Simulation summary

Formula; Symmetry; Theory; Mean atomic volume [Å³/atom]
Ga₂In₄Se₅S; P3m1, no. 156; r2SCAN+D3(BJ); 27